Relaxed structures from a DFT study of an adlayer of CO on Rh(100)

They can include metastable forms and reference structures, such as a clean host or a free molecule. Learned potentials proposed many of the starting structures, and made any amorphous part.

A slab (C6O6Rh80), relaxed in rev-vdW-DF2 with the first 48 atoms held:
92
Lattice="10.7803 0 0 0 10.7803 0 0 0 25" pbc="T T F"
Rh 0 0 6
Rh 2.695 0 6
Rh 5.39 0 6
Rh 8.085 0 6
Rh 0 2.695 6
Rh 2.695 2.695 6
Rh 5.39 2.695 6
Rh 8.085 2.695 6
Rh 0 5.39 6
Rh 2.695 5.39 6
Rh 5.39 5.39 6
Rh 8.085 5.39 6
Rh 0 8.085 6
Rh 2.695 8.085 6
Rh 5.39 8.085 6
Rh 8.085 8.085 6
Rh 1.347 1.347 7.906
Rh 4.043 1.347 7.906
Rh 6.738 1.347 7.906
Rh 9.433 1.347 7.906
Rh 1.347 4.043 7.906
Rh 4.043 4.043 7.906
Rh 6.738 4.043 7.906
Rh 9.433 4.043 7.906
Rh 1.347 6.738 7.906
Rh 4.043 6.738 7.906
Rh 6.738 6.738 7.906
Rh 9.433 6.738 7.906
Rh 1.347 9.433 7.906
Rh 4.043 9.433 7.906
Rh 6.738 9.433 7.906
Rh 9.433 9.433 7.906
Rh 0 0 9.811
Rh 2.695 0 9.811
Rh 5.39 0 9.811
Rh 8.085 0 9.811
Rh 0 2.695 9.811
Rh 2.695 2.695 9.811
Rh 5.39 2.695 9.811
Rh 8.085 2.695 9.811
Rh 0 5.39 9.811
Rh 2.695 5.39 9.811
Rh 5.39 5.39 9.811
Rh 8.085 5.39 9.811
Rh 0 8.085 9.811
Rh 2.695 8.085 9.811
Rh 5.39 8.085 9.811
Rh 8.085 8.085 9.811
Rh 1.337 1.34 11.736
Rh 9.43 1.339 11.737
Rh 4.043 1.352 11.733
Rh 6.747 1.354 11.739
Rh 1.347 4.035 11.728
Rh 4.047 4.036 11.731
Rh 6.741 4.04 11.736
Rh 9.425 4.041 11.731
Rh 1.356 6.741 11.728
Rh 4.056 6.739 11.727
Rh 6.73 6.731 11.733
Rh 9.417 6.738 11.739
Rh 1.351 9.435 11.735
Rh 4.05 9.434 11.735
Rh 6.738 9.44 11.736
Rh 9.419 9.433 11.745
Rh 2.697 0.002 13.546
Rh 8.083 0.004 13.549
Rh 2.686 2.696 13.547
Rh 5.383 2.695 13.547
Rh 2.703 5.383 13.543
Rh 8.081 5.387 13.547
Rh 2.715 8.085 13.548
Rh 5.379 8.086 13.547
Rh 0.009 2.701 13.552
Rh 0.012 5.399 13.612
Rh 0.013 8.056 13.62
Rh 0.008 0.012 13.68
Rh 8.092 2.698 13.703
Rh 5.385 5.39 13.7
Rh 8.073 8.086 13.697
Rh 5.381 10.775 13.696
C 0.146 6.702 15.13
C 5.454 0.201 15.529
C 8.175 2.744 15.548
C 5.351 5.26 15.541
C 7.737 8.088 15.516
C 10.667 10.44 15.493
O 0.22 6.711 16.3
O 10.596 10.27 16.634
O 5.499 0.307 16.678
O 8.217 2.766 16.701
O 5.338 5.19 16.693
O 7.568 8.09 16.658

A slab (C6O6Rh80), relaxed in rev-vdW-DF2 with the first 48 atoms held:
92
Lattice="10.7803 0 0 0 10.7803 0 0 0 25" pbc="T T F"
Rh 0 0 6
Rh 2.695 0 6
Rh 5.39 0 6
Rh 8.085 0 6
Rh 0 2.695 6
Rh 2.695 2.695 6
Rh 5.39 2.695 6
Rh 8.085 2.695 6
Rh 0 5.39 6
Rh 2.695 5.39 6
Rh 5.39 5.39 6
Rh 8.085 5.39 6
Rh 0 8.085 6
Rh 2.695 8.085 6
Rh 5.39 8.085 6
Rh 8.085 8.085 6
Rh 1.347 1.347 7.906
Rh 4.043 1.347 7.906
Rh 6.738 1.347 7.906
Rh 9.433 1.347 7.906
Rh 1.347 4.043 7.906
Rh 4.043 4.043 7.906
Rh 6.738 4.043 7.906
Rh 9.433 4.043 7.906
Rh 1.347 6.738 7.906
Rh 4.043 6.738 7.906
Rh 6.738 6.738 7.906
Rh 9.433 6.738 7.906
Rh 1.347 9.433 7.906
Rh 4.043 9.433 7.906
Rh 6.738 9.433 7.906
Rh 9.433 9.433 7.906
Rh 0 0 9.811
Rh 2.695 0 9.811
Rh 5.39 0 9.811
Rh 8.085 0 9.811
Rh 0 2.695 9.811
Rh 2.695 2.695 9.811
Rh 5.39 2.695 9.811
Rh 8.085 2.695 9.811
Rh 0 5.39 9.811
Rh 2.695 5.39 9.811
Rh 5.39 5.39 9.811
Rh 8.085 5.39 9.811
Rh 0 8.085 9.811
Rh 2.695 8.085 9.811
Rh 5.39 8.085 9.811
Rh 8.085 8.085 9.811
Rh 1.348 1.349 11.734
Rh 6.743 1.348 11.724
Rh 4.039 1.35 11.723
Rh 9.427 1.35 11.73
Rh 1.349 4.048 11.737
Rh 4.05 4.039 11.727
Rh 6.733 4.041 11.722
Rh 9.429 4.047 11.734
Rh 1.348 6.733 11.738
Rh 4.049 6.741 11.728
Rh 6.732 6.74 11.721
Rh 9.428 6.733 11.734
Rh 1.348 9.431 11.734
Rh 4.039 9.43 11.723
Rh 6.743 9.432 11.724
Rh 9.427 9.431 11.73
Rh 2.701 0 13.547
Rh 2.708 2.671 13.546
Rh 5.387 2.678 13.546
Rh 8.07 2.71 13.546
Rh 2.707 8.108 13.547
Rh 5.387 8.102 13.546
Rh 8.069 8.072 13.546
Rh 5.415 0 13.591
Rh 10.761 0 13.589
Rh 0.001 2.727 13.591
Rh 2.743 5.389 13.585
Rh 8.033 5.391 13.584
Rh -0.001 8.054 13.591
Rh 8.093 0 13.78
Rh 5.386 5.39 13.795
Rh 10.776 5.39 13.77
C 9.54 0.007 15.201
C 10.76 3.954 15.199
C 3.943 5.358 15.213
C 6.827 5.427 15.211
C 10.723 6.827 15.199
C 6.647 10.768 15.196
O 9.681 0.012 16.361
O 10.747 3.816 16.36
O 3.797 5.334 16.373
O 6.978 5.454 16.37
O 10.684 6.965 16.359
O 6.503 10.759 16.357

A slab (C6O6Rh80), relaxed in rev-vdW-DF2 with the first 48 atoms held:
92
Lattice="10.7803 0 0 0 10.7803 0 0 0 25" pbc="T T F"
Rh 0 0 6
Rh 2.695 0 6
Rh 5.39 0 6
Rh 8.085 0 6
Rh 0 2.695 6
Rh 2.695 2.695 6
Rh 5.39 2.695 6
Rh 8.085 2.695 6
Rh 0 5.39 6
Rh 2.695 5.39 6
Rh 5.39 5.39 6
Rh 8.085 5.39 6
Rh 0 8.085 6
Rh 2.695 8.085 6
Rh 5.39 8.085 6
Rh 8.085 8.085 6
Rh 1.347 1.347 7.906
Rh 4.043 1.347 7.906
Rh 6.738 1.347 7.906
Rh 9.433 1.347 7.906
Rh 1.347 4.043 7.906
Rh 4.043 4.043 7.906
Rh 6.738 4.043 7.906
Rh 9.433 4.043 7.906
Rh 1.347 6.738 7.906
Rh 4.043 6.738 7.906
Rh 6.738 6.738 7.906
Rh 9.433 6.738 7.906
Rh 1.347 9.433 7.906
Rh 4.043 9.433 7.906
Rh 6.738 9.433 7.906
Rh 9.433 9.433 7.906
Rh 0 0 9.811
Rh 2.695 0 9.811
Rh 5.39 0 9.811
Rh 8.085 0 9.811
Rh 0 2.695 9.811
Rh 2.695 2.695 9.811
Rh 5.39 2.695 9.811
Rh 8.085 2.695 9.811
Rh 0 5.39 9.811
Rh 2.695 5.39 9.811
Rh 5.39 5.39 9.811
Rh 8.085 5.39 9.811
Rh 0 8.085 9.811
Rh 2.695 8.085 9.811
Rh 5.39 8.085 9.811
Rh 8.085 8.085 9.811
Rh 1.336 1.351 11.739
Rh 4.054 1.353 11.735
Rh 6.739 1.357 11.736
Rh 9.428 1.358 11.742
Rh 1.348 4.038 11.733
Rh 4.045 4.044 11.729
Rh 6.739 4.044 11.729
Rh 9.433 4.042 11.732
Rh 1.352 6.744 11.729
Rh 4.04 6.736 11.724
Rh 6.738 6.726 11.729
Rh 9.431 6.733 11.735
Rh 1.341 9.433 11.735
Rh 4.046 9.429 11.732
Rh 6.736 9.43 11.734
Rh 9.435 9.434 11.739
Rh 0.01 2.697 13.549
Rh 2.698 2.708 13.546
Rh 5.385 2.713 13.549
Rh 2.695 5.391 13.543
Rh 8.086 5.4 13.546
Rh 0 8.086 13.547
Rh 5.39 8.061 13.544
Rh 8.083 8.068 13.546
Rh 2.725 0.004 13.589
Rh 2.696 8.075 13.551
Rh 8.052 10.768 13.596
Rh 8.083 2.703 13.699
Rh 0.003 5.396 13.693
Rh 5.386 5.393 13.7
Rh 0.005 10.775 13.674
Rh 5.387 10.772 13.782
C 3.95 0.09 15.199
C 6.81 10.569 15.191
C 10.665 0.094 15.518
C 8.135 2.978 15.528
C 0.116 5.388 15.535
C 5.318 5.38 15.544
O 6.952 10.442 16.347
O 3.812 0.155 16.36
O 10.602 0.151 16.669
O 8.164 3.118 16.673
O 0.175 5.383 16.688
O 5.284 5.37 16.698

A slab (C8O8Rh80), relaxed in rev-vdW-DF2 with the first 48 atoms held:
96
Lattice="10.7803 0 0 0 10.7803 0 0 0 25" pbc="T T F"
Rh 0 0 6
Rh 2.695 0 6
Rh 5.39 0 6
Rh 8.085 0 6
Rh 0 2.695 6
Rh 2.695 2.695 6
Rh 5.39 2.695 6
Rh 8.085 2.695 6
Rh 0 5.39 6
Rh 2.695 5.39 6
Rh 5.39 5.39 6
Rh 8.085 5.39 6
Rh 0 8.085 6
Rh 2.695 8.085 6
Rh 5.39 8.085 6
Rh 8.085 8.085 6
Rh 1.347 1.347 7.906
Rh 4.043 1.347 7.906
Rh 6.738 1.347 7.906
Rh 9.433 1.347 7.906
Rh 1.347 4.043 7.906
Rh 4.043 4.043 7.906
Rh 6.738 4.043 7.906
Rh 9.433 4.043 7.906
Rh 1.347 6.738 7.906
Rh 4.043 6.738 7.906
Rh 6.738 6.738 7.906
Rh 9.433 6.738 7.906
Rh 1.347 9.433 7.906
Rh 4.043 9.433 7.906
Rh 6.738 9.433 7.906
Rh 9.433 9.433 7.906
Rh 0 0 9.811
Rh 2.695 0 9.811
Rh 5.39 0 9.811
Rh 8.085 0 9.811
Rh 0 2.695 9.811
Rh 2.695 2.695 9.811
Rh 5.39 2.695 9.811
Rh 8.085 2.695 9.811
Rh 0 5.39 9.811
Rh 2.695 5.39 9.811
Rh 5.39 5.39 9.811
Rh 8.085 5.39 9.811
Rh 0 8.085 9.811
Rh 2.695 8.085 9.811
Rh 5.39 8.085 9.811
Rh 8.085 8.085 9.811
Rh 1.346 1.341 11.74
Rh 6.74 1.34 11.731
Rh 4.042 1.352 11.718
Rh 9.434 1.352 11.728
Rh 1.352 4.047 11.726
Rh 4.05 4.04 11.716
Rh 6.733 4.037 11.719
Rh 9.432 4.046 11.729
Rh 1.348 6.734 11.729
Rh 4.047 6.743 11.719
Rh 6.73 6.74 11.715
Rh 9.428 6.734 11.726
Rh 1.347 9.428 11.729
Rh 4.04 9.44 11.731
Rh 6.738 9.428 11.718
Rh 9.434 9.44 11.74
Rh 2.712 2.71 13.539
Rh 5.39 2.694 13.539
Rh 8.075 2.709 13.54
Rh 2.705 8.072 13.54
Rh 5.39 8.086 13.539
Rh 8.068 8.07 13.539
Rh 0.005 2.74 13.58
Rh 2.744 5.388 13.577
Rh 8.035 5.392 13.577
Rh 10.774 8.04 13.579
Rh 0 0 13.713
Rh 2.696 0.002 13.708
Rh 5.39 0 13.705
Rh 8.084 10.778 13.708
Rh -0.001 5.39 13.763
Rh 5.39 5.39 13.787
C 4.048 0.538 15.135
C 6.732 10.247 15.136
C 9.431 0.446 15.168
C 0.116 3.958 15.194
C 3.95 5.304 15.204
C 6.83 5.469 15.204
C 10.663 6.822 15.194
C 1.349 10.336 15.169
O 9.417 0.739 16.299
O 4.054 0.89 16.252
O 6.726 9.898 16.254
O 1.364 10.043 16.3
O 0.197 3.824 16.351
O 3.8 5.244 16.361
O 6.979 5.524 16.362
O 10.579 6.956 16.351

A slab (C8O8Rh80), relaxed in rev-vdW-DF2 with the first 48 atoms held:
96
Lattice="10.7803 0 0 0 10.7803 0 0 0 25" pbc="T T F"
Rh 0 0 6
Rh 2.695 0 6
Rh 5.39 0 6
Rh 8.085 0 6
Rh 0 2.695 6
Rh 2.695 2.695 6
Rh 5.39 2.695 6
Rh 8.085 2.695 6
Rh 0 5.39 6
Rh 2.695 5.39 6
Rh 5.39 5.39 6
Rh 8.085 5.39 6
Rh 0 8.085 6
Rh 2.695 8.085 6
Rh 5.39 8.085 6
Rh 8.085 8.085 6
Rh 1.347 1.347 7.906
Rh 4.043 1.347 7.906
Rh 6.738 1.347 7.906
Rh 9.433 1.347 7.906
Rh 1.347 4.043 7.906
Rh 4.043 4.043 7.906
Rh 6.738 4.043 7.906
Rh 9.433 4.043 7.906
Rh 1.347 6.738 7.906
Rh 4.043 6.738 7.906
Rh 6.738 6.738 7.906
Rh 9.433 6.738 7.906
Rh 1.347 9.433 7.906
Rh 4.043 9.433 7.906
Rh 6.738 9.433 7.906
Rh 9.433 9.433 7.906
Rh 0 0 9.811
Rh 2.695 0 9.811
Rh 5.39 0 9.811
Rh 8.085 0 9.811
Rh 0 2.695 9.811
Rh 2.695 2.695 9.811
Rh 5.39 2.695 9.811
Rh 8.085 2.695 9.811
Rh 0 5.39 9.811
Rh 2.695 5.39 9.811
Rh 5.39 5.39 9.811
Rh 8.085 5.39 9.811
Rh 0 8.085 9.811
Rh 2.695 8.085 9.811
Rh 5.39 8.085 9.811
Rh 8.085 8.085 9.811
Rh 1.344 1.343 11.713
Rh 4.039 1.34 11.727
Rh 6.739 1.347 11.734
Rh 9.437 1.358 11.722
Rh 1.35 4.047 11.722
Rh 4.043 4.04 11.729
Rh 6.736 4.039 11.73
Rh 9.43 4.052 11.729
Rh 1.35 6.736 11.724
Rh 4.037 6.739 11.733
Rh 6.74 6.74 11.735
Rh 9.426 6.736 11.733
Rh 1.331 9.42 11.731
Rh 4.031 9.434 11.734
Rh 6.743 9.434 11.737
Rh 9.436 9.428 11.732
Rh 0.004 2.707 13.537
Rh 2.682 2.676 13.537
Rh 8.097 2.707 13.54
Rh 2.684 8.092 13.547
Rh 8.082 8.081 13.544
Rh 2.643 0.002 13.584
Rh 8.128 0.011 13.584
Rh 5.388 2.66 13.588
Rh 0.035 5.373 13.593
Rh 5.367 5.396 13.59
Rh 5.387 8.12 13.586
Rh 8.088 5.391 13.665
Rh 0.004 8.067 13.681
Rh 5.386 0 13.764
Rh 10.774 0.029 13.782
Rh 2.711 5.375 13.77
C 1.45 0.125 15.202
C 9.319 0.23 15.192
C 5.373 1.441 15.197
C 1.296 5.016 15.156
C 4.145 5.484 15.199
C 5.367 9.343 15.195
C 7.854 5.303 15.506
C 10.5 7.889 15.506
O 9.191 0.363 16.347
O 1.156 4.789 16.297
O 1.578 0.187 16.362
O 5.365 1.573 16.358
O 4.269 5.548 16.359
O 5.356 9.205 16.355
O 10.354 7.806 16.646
O 7.745 5.26 16.651

A slab (C8O8Rh80), relaxed in rev-vdW-DF2 with the first 48 atoms held:
96
Lattice="10.7803 0 0 0 10.7803 0 0 0 25" pbc="T T F"
Rh 0 0 6
Rh 2.695 0 6
Rh 5.39 0 6
Rh 8.085 0 6
Rh 0 2.695 6
Rh 2.695 2.695 6
Rh 5.39 2.695 6
Rh 8.085 2.695 6
Rh 0 5.39 6
Rh 2.695 5.39 6
Rh 5.39 5.39 6
Rh 8.085 5.39 6
Rh 0 8.085 6
Rh 2.695 8.085 6
Rh 5.39 8.085 6
Rh 8.085 8.085 6
Rh 1.347 1.347 7.906
Rh 4.043 1.347 7.906
Rh 6.738 1.347 7.906
Rh 9.433 1.347 7.906
Rh 1.347 4.043 7.906
Rh 4.043 4.043 7.906
Rh 6.738 4.043 7.906
Rh 9.433 4.043 7.906
Rh 1.347 6.738 7.906
Rh 4.043 6.738 7.906
Rh 6.738 6.738 7.906
Rh 9.433 6.738 7.906
Rh 1.347 9.433 7.906
Rh 4.043 9.433 7.906
Rh 6.738 9.433 7.906
Rh 9.433 9.433 7.906
Rh 0 0 9.811
Rh 2.695 0 9.811
Rh 5.39 0 9.811
Rh 8.085 0 9.811
Rh 0 2.695 9.811
Rh 2.695 2.695 9.811
Rh 5.39 2.695 9.811
Rh 8.085 2.695 9.811
Rh 0 5.39 9.811
Rh 2.695 5.39 9.811
Rh 5.39 5.39 9.811
Rh 8.085 5.39 9.811
Rh 0 8.085 9.811
Rh 2.695 8.085 9.811
Rh 5.39 8.085 9.811
Rh 8.085 8.085 9.811
Rh 1.347 1.355 11.729
Rh 4.042 1.355 11.727
Rh 6.737 1.355 11.729
Rh 9.432 1.355 11.727
Rh 1.349 4.035 11.727
Rh 4.044 4.036 11.729
Rh 6.739 4.035 11.727
Rh 9.434 4.036 11.729
Rh 1.349 6.745 11.729
Rh 4.044 6.745 11.727
Rh 6.739 6.745 11.729
Rh 9.434 6.745 11.727
Rh 1.347 9.425 11.727
Rh 4.042 9.426 11.729
Rh 6.737 9.425 11.727
Rh 9.432 9.426 11.729
Rh 2.696 2.695 13.549
Rh 8.086 2.695 13.549
Rh 0.001 8.085 13.549
Rh 5.391 8.085 13.549
Rh 5.386 0.029 13.584
Rh 10.776 0.028 13.584
Rh 0.005 5.362 13.584
Rh 2.7 5.419 13.584
Rh 5.395 5.362 13.584
Rh 8.09 5.419 13.584
Rh 2.691 10.752 13.584
Rh 8.081 10.752 13.584
Rh 0.001 2.695 13.78
Rh 5.391 2.695 13.78
Rh 2.696 8.085 13.78
Rh 8.086 8.085 13.78
C 5.344 1.261 15.199
C 10.733 1.262 15.199
C 0.051 4.129 15.198
C 5.446 4.129 15.198
C 2.749 6.651 15.198
C 8.138 6.652 15.199
C 2.651 9.519 15.199
C 8.037 9.519 15.199
O 5.314 1.104 16.356
O 10.703 1.103 16.356
O 0.084 4.286 16.355
O 5.483 4.286 16.355
O 2.785 6.494 16.355
O 8.172 6.494 16.356
O 2.622 9.677 16.356
O 8.005 9.677 16.356

A slab (C8O8Rh80), relaxed in rev-vdW-DF2 with the first 48 atoms held:
96
Lattice="10.7803 0 0 0 10.7803 0 0 0 25" pbc="T T F"
Rh 0 0 6
Rh 2.695 0 6
Rh 5.39 0 6
Rh 8.085 0 6
Rh 0 2.695 6
Rh 2.695 2.695 6
Rh 5.39 2.695 6
Rh 8.085 2.695 6
Rh 0 5.39 6
Rh 2.695 5.39 6
Rh 5.39 5.39 6
Rh 8.085 5.39 6
Rh 0 8.085 6
Rh 2.695 8.085 6
Rh 5.39 8.085 6
Rh 8.085 8.085 6
Rh 1.347 1.347 7.906
Rh 4.043 1.347 7.906
Rh 6.738 1.347 7.906
Rh 9.433 1.347 7.906
Rh 1.347 4.043 7.906
Rh 4.043 4.043 7.906
Rh 6.738 4.043 7.906
Rh 9.433 4.043 7.906
Rh 1.347 6.738 7.906
Rh 4.043 6.738 7.906
Rh 6.738 6.738 7.906
Rh 9.433 6.738 7.906
Rh 1.347 9.433 7.906
Rh 4.043 9.433 7.906
Rh 6.738 9.433 7.906
Rh 9.433 9.433 7.906
Rh 0 0 9.811
Rh 2.695 0 9.811
Rh 5.39 0 9.811
Rh 8.085 0 9.811
Rh 0 2.695 9.811
Rh 2.695 2.695 9.811
Rh 5.39 2.695 9.811
Rh 8.085 2.695 9.811
Rh 0 5.39 9.811
Rh 2.695 5.39 9.811
Rh 5.39 5.39 9.811
Rh 8.085 5.39 9.811
Rh 0 8.085 9.811
Rh 2.695 8.085 9.811
Rh 5.39 8.085 9.811
Rh 8.085 8.085 9.811
Rh 1.336 1.339 11.718
Rh 4.038 1.347 11.725
Rh 9.439 1.341 11.733
Rh 6.755 1.359 11.741
Rh 1.347 4.04 11.726
Rh 4.046 4.043 11.733
Rh 6.74 4.042 11.737
Rh 9.429 4.04 11.734
Rh 4.043 6.745 11.732
Rh 6.72 6.726 11.744
Rh 1.359 6.758 11.734
Rh 9.433 6.753 11.733
Rh 1.347 9.434 11.719
Rh 4.039 9.429 11.72
Rh 6.741 9.421 11.731
Rh 9.438 9.431 11.736
Rh 2.687 0.006 13.537
Rh 0.008 2.69 13.542
Rh 2.675 2.678 13.539
Rh 0.018 8.093 13.549
Rh 5.378 8.094 13.548
Rh 5.368 0.01 13.606
Rh 5.378 2.669 13.618
Rh 0.024 5.386 13.602
Rh 2.671 5.378 13.621
Rh 8.094 5.421 13.591
Rh 8.083 10.743 13.591
Rh 8.091 2.693 13.669
Rh 5.391 5.399 13.653
Rh 2.697 8.099 13.694
Rh 0.004 10.776 13.692
Rh 8.082 8.078 13.781
C 5.197 1.323 15.123
C 1.316 5.239 15.131
C 8.256 6.649 15.198
C 7.897 9.495 15.194
C 4.951 5.055 15.431
C 0.255 0.109 15.522
C 8.451 2.906 15.479
C 2.936 8.361 15.512
O 5.098 1.318 16.291
O 1.316 5.156 16.299
O 7.785 9.649 16.348
O 8.357 6.513 16.356
O 8.626 3.008 16.614
O 4.764 4.897 16.558
O 0.381 0.17 16.667
O 3.061 8.491 16.651

A slab (C10O10Rh80), relaxed in rev-vdW-DF2 with the first 48 atoms held:
100
Lattice="10.7803 0 0 0 10.7803 0 0 0 25" pbc="T T F"
Rh 0 0 6
Rh 2.695 0 6
Rh 5.39 0 6
Rh 8.085 0 6
Rh 0 2.695 6
Rh 2.695 2.695 6
Rh 5.39 2.695 6
Rh 8.085 2.695 6
Rh 0 5.39 6
Rh 2.695 5.39 6
Rh 5.39 5.39 6
Rh 8.085 5.39 6
Rh 0 8.085 6
Rh 2.695 8.085 6
Rh 5.39 8.085 6
Rh 8.085 8.085 6
Rh 1.347 1.347 7.906
Rh 4.043 1.347 7.906
Rh 6.738 1.347 7.906
Rh 9.433 1.347 7.906
Rh 1.347 4.043 7.906
Rh 4.043 4.043 7.906
Rh 6.738 4.043 7.906
Rh 9.433 4.043 7.906
Rh 1.347 6.738 7.906
Rh 4.043 6.738 7.906
Rh 6.738 6.738 7.906
Rh 9.433 6.738 7.906
Rh 1.347 9.433 7.906
Rh 4.043 9.433 7.906
Rh 6.738 9.433 7.906
Rh 9.433 9.433 7.906
Rh 0 0 9.811
Rh 2.695 0 9.811
Rh 5.39 0 9.811
Rh 8.085 0 9.811
Rh 0 2.695 9.811
Rh 2.695 2.695 9.811
Rh 5.39 2.695 9.811
Rh 8.085 2.695 9.811
Rh 0 5.39 9.811
Rh 2.695 5.39 9.811
Rh 5.39 5.39 9.811
Rh 8.085 5.39 9.811
Rh 0 8.085 9.811
Rh 2.695 8.085 9.811
Rh 5.39 8.085 9.811
Rh 8.085 8.085 9.811
Rh 1.346 1.344 11.715
Rh 4.038 1.349 11.723
Rh 6.738 1.346 11.727
Rh 9.437 1.341 11.713
Rh 1.353 4.048 11.721
Rh 4.055 4.04 11.736
Rh 6.728 4.04 11.733
Rh 9.435 4.048 11.723
Rh 1.349 6.734 11.715
Rh 4.038 6.731 11.713
Rh 6.738 6.736 11.727
Rh 9.437 6.739 11.723
Rh 1.342 9.438 11.721
Rh 4.04 9.438 11.723
Rh 6.747 9.43 11.733
Rh 9.42 9.43 11.736
Rh 10.774 0.006 13.538
Rh 2.701 5.396 13.538
Rh 5.388 0.017 13.573
Rh 2.673 2.675 13.585
Rh 8.112 2.667 13.576
Rh 10.779 2.723 13.583
Rh 8.087 5.407 13.573
Rh 0.022 8.065 13.585
Rh 2.697 8.113 13.583
Rh 5.364 8.057 13.575
Rh 5.365 5.382 13.731
Rh 8.11 10.772 13.73
Rh 2.661 0.009 13.751
Rh 5.399 2.685 13.758
Rh 0.034 5.399 13.751
Rh 8.076 8.075 13.757
C 8.482 1.431 15.135
C 4.994 6.821 15.135
C 5.371 1.233 15.183
C 2.314 1.435 15.151
C 5.621 4.043 15.241
C 10.751 3.994 15.185
C 8.105 6.623 15.183
C 0.382 6.826 15.151
C 2.724 9.384 15.185
C 7.852 9.433 15.241
O 5.357 1.081 16.34
O 8.682 1.54 16.28
O 2.112 1.555 16.296
O 10.723 3.859 16.343
O 8.12 6.472 16.34
O 0.584 6.945 16.296
O 4.795 6.931 16.281
O 2.753 9.249 16.343
O 5.8 4.066 16.394
O 7.673 9.456 16.394

A slab (C10O10Rh80), relaxed in rev-vdW-DF2 with the first 48 atoms held:
100
Lattice="10.7803 0 0 0 10.7803 0 0 0 25" pbc="T T F"
Rh 0 0 6
Rh 2.695 0 6
Rh 5.39 0 6
Rh 8.085 0 6
Rh 0 2.695 6
Rh 2.695 2.695 6
Rh 5.39 2.695 6
Rh 8.085 2.695 6
Rh 0 5.39 6
Rh 2.695 5.39 6
Rh 5.39 5.39 6
Rh 8.085 5.39 6
Rh 0 8.085 6
Rh 2.695 8.085 6
Rh 5.39 8.085 6
Rh 8.085 8.085 6
Rh 1.347 1.347 7.906
Rh 4.043 1.347 7.906
Rh 6.738 1.347 7.906
Rh 9.433 1.347 7.906
Rh 1.347 4.043 7.906
Rh 4.043 4.043 7.906
Rh 6.738 4.043 7.906
Rh 9.433 4.043 7.906
Rh 1.347 6.738 7.906
Rh 4.043 6.738 7.906
Rh 6.738 6.738 7.906
Rh 9.433 6.738 7.906
Rh 1.347 9.433 7.906
Rh 4.043 9.433 7.906
Rh 6.738 9.433 7.906
Rh 9.433 9.433 7.906
Rh 0 0 9.811
Rh 2.695 0 9.811
Rh 5.39 0 9.811
Rh 8.085 0 9.811
Rh 0 2.695 9.811
Rh 2.695 2.695 9.811
Rh 5.39 2.695 9.811
Rh 8.085 2.695 9.811
Rh 0 5.39 9.811
Rh 2.695 5.39 9.811
Rh 5.39 5.39 9.811
Rh 8.085 5.39 9.811
Rh 0 8.085 9.811
Rh 2.695 8.085 9.811
Rh 5.39 8.085 9.811
Rh 8.085 8.085 9.811
Rh 1.347 1.347 11.724
Rh 4.036 1.346 11.736
Rh 6.74 1.35 11.747
Rh 9.441 1.349 11.735
Rh 1.348 4.04 11.722
Rh 4.038 4.048 11.731
Rh 6.738 4.043 11.737
Rh 9.447 4.044 11.733
Rh 1.349 6.74 11.717
Rh 4.03 6.734 11.73
Rh 6.737 6.738 11.733
Rh 9.445 6.744 11.729
Rh 1.348 9.437 11.722
Rh 4.031 9.434 11.732
Rh 6.736 9.435 11.739
Rh 9.437 9.427 11.731
Rh 2.69 0.003 13.539
Rh 0.006 2.694 13.539
Rh 2.683 5.389 13.537
Rh 0.013 8.089 13.536
Rh 5.394 2.725 13.587
Rh 8.113 5.42 13.585
Rh 5.363 8.056 13.585
Rh 8.081 10.75 13.588
Rh 5.386 0 13.653
Rh 2.686 2.699 13.681
Rh 8.09 2.695 13.651
Rh 0.012 5.394 13.675
Rh 2.683 8.082 13.679
Rh 0.011 10.777 13.682
Rh 5.375 5.391 13.779
Rh 8.101 8.083 13.778
C 5.472 3.981 15.199
C 8.285 6.666 15.191
C 5.21 6.806 15.193
C 7.989 9.49 15.198
C 4.907 0.033 15.449
C 8.606 2.746 15.437
C 0.162 0.095 15.524
C 2.492 2.602 15.519
C 0.467 5.329 15.472
C 2.302 8.231 15.487
O 8.383 6.518 16.347
O 5.124 6.958 16.349
O 5.528 3.828 16.357
O 7.925 9.642 16.356
O 4.68 0.044 16.58
O 8.848 2.777 16.565
O 0.682 5.297 16.605
O 2.12 8.309 16.623
O 0.229 0.151 16.673
O 2.403 2.549 16.668
